formula, case, theory, remark, result
a free-standing (-111) film of 6 cation layers cut from monoclinic (P21/c) Hf0.5Zr0.5O2, "Hf and Zr in alternate planes, with 2 H2O taken up on each face, doped with 1 Sr for Hf and 1 O vacancy per 44 Å² cell, dopants in the outermost cation layer at the face with the higher vacuum level before doping", r2SCAN+rVV10, not checked against measurements; sensitive to the arrangement of H, "mean bond-vector displacement upon doping in cation plane 1, counted from the undoped film's higher-vacuum-level face 0.50 Å; mean bond-vector displacement upon doping in cation plane 2, counted from the undoped film's higher-vacuum-level face 0.11 Å; mean bond-vector displacement upon doping in cation plane 3, counted from the undoped film's higher-vacuum-level face 0.04 Å; mean bond-vector displacement upon doping in cation plane 4, counted from the undoped film's higher-vacuum-level face 0.01 Å; mean bond-vector displacement upon doping in cation plane 5, counted from the undoped film's higher-vacuum-level face 0.01 Å; mean bond-vector displacement upon doping in cation plane 6, counted from the undoped film's higher-vacuum-level face 0.01 Å"
"free-standing HfO2 slab (parent phase: monoclinic P21/c, orientation: (001), cation layers: 6)", "2×1 cell, bare, doped with 1 Al for Hf and 1 interstitial H per 53 Å² cell, dopants in the second cation layer", r2SCAN+rVV10, not checked against measurements, "average bond-vector distortion on doping, cation layer 1 counted from the dopant side 0.15 Å; average bond-vector distortion on doping, cation layer 2 counted from the dopant side 0.20 Å; average bond-vector distortion on doping, cation layer 3 counted from the dopant side 0.04 Å; average bond-vector distortion on doping, cation layer 4 counted from the dopant side 0.01 Å; average bond-vector distortion on doping, cation layer 5 counted from the dopant side 0.00 Å; average bond-vector distortion on doping, cation layer 6 counted from the dopant side 0.00 Å"
"free-standing HfO2 slab (parent phase: monoclinic P21/c, orientation: (-111), cation layers: 6)", "bare, doped with 1 Ta for Hf and 1 N for O per 44 Å² cell, dopants in the outermost cation layer", r2SCAN+rVV10, not checked against measurements, "average bond-vector distortion on doping, cation layer 1 counted from the dopant side 0.09 Å; average bond-vector distortion on doping, cation layer 2 counted from the dopant side 0.05 Å; average bond-vector distortion on doping, cation layer 3 counted from the dopant side 0.02 Å; average bond-vector distortion on doping, cation layer 4 counted from the dopant side 0.01 Å; average bond-vector distortion on doping, cation layer 5 counted from the dopant side 0.00 Å; average bond-vector distortion on doping, cation layer 6 counted from the dopant side 0.00 Å"
6-cation-layer rutile (P42/mnm) GeO2(110) slab in vacuum, "2×1 cell, bare, doped with 1 Hf for Ge per 36 Å² cell, dopants in the second cation layer", r2SCAN+rVV10, not checked against measurements, "average bond-vector distortion on doping, cation layer 1 counted from the dopant side 0.05 Å; average bond-vector distortion on doping, cation layer 2 counted from the dopant side 0.09 Å; average bond-vector distortion on doping, cation layer 3 counted from the dopant side 0.02 Å; average bond-vector distortion on doping, cation layer 4 counted from the dopant side 0.01 Å; average bond-vector distortion on doping, cation layer 5 counted from the dopant side 0.00 Å; average bond-vector distortion on doping, cation layer 6 counted from the dopant side 0.01 Å"
vacuum-separated HfO2 (101) slab containing 6 cation planes and constructed from the tetragonal structure (space group P42/nmc), "indexed on a 3.6 × 3.6 × 5.2 Å cell, with 2 H2O taken up on each face, doped with 1 Si for Hf per 45 Å² cell, dopants in the outermost cation layer at the face with the lower vacuum level before doping", r2SCAN+rVV10, not checked against measurements; includes the doped film's leaving its phase; sensitive to the arrangement of H, "mean bond-vector displacement upon doping in cation plane 1, counted from the undoped film's higher-vacuum-level face 0.08 Å; mean bond-vector displacement upon doping in cation plane 2, counted from the undoped film's higher-vacuum-level face 0.19 Å; mean bond-vector displacement upon doping in cation plane 3, counted from the undoped film's higher-vacuum-level face 0.36 Å; mean bond-vector displacement upon doping in cation plane 4, counted from the undoped film's higher-vacuum-level face 0.46 Å; mean bond-vector displacement upon doping in cation plane 5, counted from the undoped film's higher-vacuum-level face 0.51 Å; mean bond-vector displacement upon doping in cation plane 6, counted from the undoped film's higher-vacuum-level face 0.71 Å"
isolated slab with 6 metal-atom layers built from bulk ferroelectric Pca21 Hf0.5Zr0.5O2 in the (100) orientation, "polar axis c, Hf and Zr in alternate planes, 1×2 cell, bare, doped with 1 Ge for Hf per 51 Å² cell, dopants in the middle layers", r2SCAN+rVV10, not checked against measurements; includes the doped film's leaving its phase, "mean bond-vector displacement upon doping in cation plane 1, counted from the undoped film's higher-vacuum-level face 0.19 Å; mean bond-vector displacement upon doping in cation plane 2, counted from the undoped film's higher-vacuum-level face 0.27 Å; mean bond-vector displacement upon doping in cation plane 3, counted from the undoped film's higher-vacuum-level face 0.34 Å; mean bond-vector displacement upon doping in cation plane 4, counted from the undoped film's higher-vacuum-level face 0.46 Å; mean bond-vector displacement upon doping in cation plane 5, counted from the undoped film's higher-vacuum-level face 0.48 Å; mean bond-vector displacement upon doping in cation plane 6, counted from the undoped film's higher-vacuum-level face 0.29 Å"
isolated slab with 6 metal-atom layers built from bulk antipolar Pbca ZrO2 in the (001) orientation, "indexed on a 10.1 × 5.3 × 5.1 Å cell, bare, doped with 1 Ti for Zr per 53 Å² cell, dopants in the middle layers", r2SCAN+rVV10, not checked against measurements, "layer-resolved mean bond-vector change on doping, cation layer 1 from either surface, face-averaged 0.01 Å; layer-resolved mean bond-vector change on doping, cation layer 2 from either surface, face-averaged 0.03 Å; layer-resolved mean bond-vector change on doping, cation layer 3 from either surface, face-averaged 0.04 Å"
isolated slab with 6 metal-atom layers built from bulk ferroelectric Pca21 Hf0.5Zr0.5O2 in the (100) orientation, "polar axis c, Hf and Zr in alternate planes, 1×2 cell, bare, doped with 1 Y for Hf and 1 interstitial H per 51 Å² cell, dopants in the outermost cation layer at the face with the lower vacuum level before doping", r2SCAN+rVV10, not checked against measurements; the doped film is only metastable, "mean bond-vector displacement upon doping in cation plane 1, counted from the undoped film's higher-vacuum-level face 0.00 Å; mean bond-vector displacement upon doping in cation plane 2, counted from the undoped film's higher-vacuum-level face 0.00 Å; mean bond-vector displacement upon doping in cation plane 3, counted from the undoped film's higher-vacuum-level face 0.00 Å; mean bond-vector displacement upon doping in cation plane 4, counted from the undoped film's higher-vacuum-level face 0.02 Å; mean bond-vector displacement upon doping in cation plane 5, counted from the undoped film's higher-vacuum-level face 0.08 Å; mean bond-vector displacement upon doping in cation plane 6, counted from the undoped film's higher-vacuum-level face 0.18 Å"
"free-standing ZrO2 slab (parent phase: monoclinic P21/c, orientation: (-111), cation layers: 6)", "bare, doped with 1 N for O and 1 F for O per 44 Å² cell, dopants in the middle layers", r2SCAN+rVV10, not checked against measurements, "layer-resolved mean bond-vector change on doping, cation layer 1 from either surface, face-averaged 0.03 Å; layer-resolved mean bond-vector change on doping, cation layer 2 from either surface, face-averaged 0.04 Å; layer-resolved mean bond-vector change on doping, cation layer 3 from either surface, face-averaged 0.07 Å"
isolated slab with 6 metal-atom layers built from bulk ferroelectric Pca21 HfO2 in the (001) orientation, "polar axis c, 1×2 cell, with 2 × (OH⁻ added on the positive face and H⁺ added on the negative face), doped with 2 La for Hf and 1 O vacancy per 52 Å² cell, dopants in the outermost cation layer at the polarization's positive face", r2SCAN+rVV10, not checked against measurements, "mean change on doping in the bond vectors of cation layer 1, counted from the polarization's positive face 0.88 Å; mean change on doping in the bond vectors of cation layer 2, counted from the polarization's positive face 0.27 Å; mean change on doping in the bond vectors of cation layer 3, counted from the polarization's positive face 0.08 Å; mean change on doping in the bond vectors of cation layer 4, counted from the polarization's positive face 0.03 Å; mean change on doping in the bond vectors of cation layer 5, counted from the polarization's positive face 0.02 Å; mean change on doping in the bond vectors of cation layer 6, counted from the polarization's positive face 0.01 Å"
a free-standing (10-10) film of 6 cation layers cut from wurtzite (P63mc) ZnO, "2×1 cell, bare, doped with 2 N for O and 1 O vacancy per 34 Å² cell, dopants in the middle layers", r2SCAN+rVV10, not checked against measurements, "layer-resolved mean bond-vector change on doping, cation layer 1 from either surface, face-averaged 0.02 Å; layer-resolved mean bond-vector change on doping, cation layer 2 from either surface, face-averaged 0.04 Å; layer-resolved mean bond-vector change on doping, cation layer 3 from either surface, face-averaged 0.55 Å"
isolated slab with 6 metal-atom layers built from bulk antipolar Pbca HfO2 in the (001) orientation, "indexed on a 10.0 × 5.2 × 5.0 Å cell, bare, doped with 2 Gd for Hf and 1 O vacancy per 52 Å² cell, dopants in the outermost cation layer", r2SCAN+rVV10, not checked against measurements, "average bond-vector distortion on doping, cation layer 1 counted from the dopant side 0.48 Å; average bond-vector distortion on doping, cation layer 2 counted from the dopant side 0.13 Å; average bond-vector distortion on doping, cation layer 3 counted from the dopant side 0.05 Å; average bond-vector distortion on doping, cation layer 4 counted from the dopant side 0.02 Å; average bond-vector distortion on doping, cation layer 5 counted from the dopant side 0.01 Å; average bond-vector distortion on doping, cation layer 6 counted from the dopant side 0.01 Å"
"free-standing ZrO2 slab (parent phase: monoclinic P21/c, orientation: (111), cation layers: 6)", "bare, doped with 2 Gd for Zr and 1 O vacancy per 49 Å² cell, dopants in the outermost cation layer", r2SCAN+rVV10, not checked against measurements, "average bond-vector distortion on doping, cation layer 1 counted from the dopant side 0.43 Å; average bond-vector distortion on doping, cation layer 2 counted from the dopant side 0.18 Å; average bond-vector distortion on doping, cation layer 3 counted from the dopant side 0.04 Å; average bond-vector distortion on doping, cation layer 4 counted from the dopant side 0.01 Å; average bond-vector distortion on doping, cation layer 5 counted from the dopant side 0.01 Å; average bond-vector distortion on doping, cation layer 6 counted from the dopant side 0.00 Å"
a free-standing (101) film of 6 cation layers cut from anatase (I41/amd) TiO2, "2×1 cell, bare, doped with 1 La for Ti and 1 F for O per 39 Å² cell, dopants in the outermost cation layer", r2SCAN+rVV10, not checked against measurements, "average bond-vector distortion on doping, cation layer 1 counted from the dopant side 0.37 Å; average bond-vector distortion on doping, cation layer 2 counted from the dopant side 0.10 Å; average bond-vector distortion on doping, cation layer 3 counted from the dopant side 0.04 Å; average bond-vector distortion on doping, cation layer 4 counted from the dopant side 0.02 Å; average bond-vector distortion on doping, cation layer 5 counted from the dopant side 0.01 Å; average bond-vector distortion on doping, cation layer 6 counted from the dopant side 0.01 Å"
a free-standing (101) film of 6 cation layers cut from tetragonal (P42/nmc) HfO2, "indexed on a 3.6 × 3.6 × 5.2 Å cell, bare, doped with 2 Sm for Hf and 1 O vacancy per 45 Å² cell, dopants in the outermost cation layer", r2SCAN+rVV10, not checked against measurements; the doped film is only metastable, "average bond-vector distortion on doping, cation layer 1 counted from the dopant side 0.42 Å; average bond-vector distortion on doping, cation layer 2 counted from the dopant side 0.43 Å; average bond-vector distortion on doping, cation layer 3 counted from the dopant side 0.11 Å; average bond-vector distortion on doping, cation layer 4 counted from the dopant side 0.04 Å; average bond-vector distortion on doping, cation layer 5 counted from the dopant side 0.01 Å; average bond-vector distortion on doping, cation layer 6 counted from the dopant side 0.01 Å"
"free-standing Hf0.5Zr0.5O2 slab (parent phase: monoclinic P21/c, orientation: (001), cation layers: 6)", "Hf and Zr in alternate planes, 2×1 cell, bare, doped with 2 N for O and 1 O vacancy per 53 Å² cell, dopants in the outermost cation layer at the face with the lower vacuum level before doping", r2SCAN+rVV10, not checked against measurements, "mean bond-vector displacement upon doping in cation plane 1, counted from the undoped film's higher-vacuum-level face 0.01 Å; mean bond-vector displacement upon doping in cation plane 2, counted from the undoped film's higher-vacuum-level face 0.01 Å; mean bond-vector displacement upon doping in cation plane 3, counted from the undoped film's higher-vacuum-level face 0.02 Å; mean bond-vector displacement upon doping in cation plane 4, counted from the undoped film's higher-vacuum-level face 0.04 Å; mean bond-vector displacement upon doping in cation plane 5, counted from the undoped film's higher-vacuum-level face 0.14 Å; mean bond-vector displacement upon doping in cation plane 6, counted from the undoped film's higher-vacuum-level face 0.57 Å"
"free-standing Hf0.5Zr0.5O2 slab (parent phase: monoclinic P21/c, orientation: (001), cation layers: 6)", "Hf and Zr in alternate planes, 2×1 cell, bare, doped with 1 Be for Hf and 1 O vacancy per 53 Å² cell, dopants in the outermost cation layer at the face with the lower vacuum level before doping", r2SCAN+rVV10, not checked against measurements, "mean bond-vector displacement upon doping in cation plane 1, counted from the undoped film's higher-vacuum-level face 0.00 Å; mean bond-vector displacement upon doping in cation plane 2, counted from the undoped film's higher-vacuum-level face 0.01 Å; mean bond-vector displacement upon doping in cation plane 3, counted from the undoped film's higher-vacuum-level face 0.01 Å; mean bond-vector displacement upon doping in cation plane 4, counted from the undoped film's higher-vacuum-level face 0.03 Å; mean bond-vector displacement upon doping in cation plane 5, counted from the undoped film's higher-vacuum-level face 0.15 Å; mean bond-vector displacement upon doping in cation plane 6, counted from the undoped film's higher-vacuum-level face 0.55 Å"
a free-standing (101) film of 6 cation layers cut from tetragonal (P42/nmc) Hf0.5Zr0.5O2, "indexed on a 3.6 × 3.6 × 5.2 Å cell, Hf and Zr in alternate planes, bare, doped with 2 Dy for Hf and 1 O vacancy per 45 Å² cell, dopants in the second cation layer", r2SCAN+rVV10, not checked against measurements, "average bond-vector distortion on doping, cation layer 1 counted from the dopant side 0.52 Å; average bond-vector distortion on doping, cation layer 2 counted from the dopant side 0.32 Å; average bond-vector distortion on doping, cation layer 3 counted from the dopant side 0.11 Å; average bond-vector distortion on doping, cation layer 4 counted from the dopant side 0.06 Å; average bond-vector distortion on doping, cation layer 5 counted from the dopant side 0.03 Å; average bond-vector distortion on doping, cation layer 6 counted from the dopant side 0.02 Å"
"free-standing Hf0.5Zr0.5O2 slab (parent phase: monoclinic P21/c, orientation: (-111), cation layers: 6)", "Hf and Zr in alternate planes, with 2 H2O taken up on each face, doped with 1 Ti for Hf per 44 Å² cell, dopants in the middle layers", r2SCAN+rVV10, not checked against measurements; sensitive to the arrangement of H, "mean bond-vector displacement upon doping in cation plane 1, counted from the undoped film's higher-vacuum-level face 0.01 Å; mean bond-vector displacement upon doping in cation plane 2, counted from the undoped film's higher-vacuum-level face 0.02 Å; mean bond-vector displacement upon doping in cation plane 3, counted from the undoped film's higher-vacuum-level face 0.04 Å; mean bond-vector displacement upon doping in cation plane 4, counted from the undoped film's higher-vacuum-level face 0.08 Å; mean bond-vector displacement upon doping in cation plane 5, counted from the undoped film's higher-vacuum-level face 0.02 Å; mean bond-vector displacement upon doping in cation plane 6, counted from the undoped film's higher-vacuum-level face 0.01 Å"